DFT results

[rev-vdW-DF2] substitutional In at a lattice site 2.3 Å below the stepped Ru(10-15) surface: height of In relative to the top atomic plane of the clean surface = -2.30 Å, off-center displacement of In = 0.05 Å, distance from the indium atom to its nearest ruthenium neighbor = 2.68 Å, net charge on indium (Bader partitioning) = 0.57 e, maximal displacement magnitude among host atoms = 0.17 Å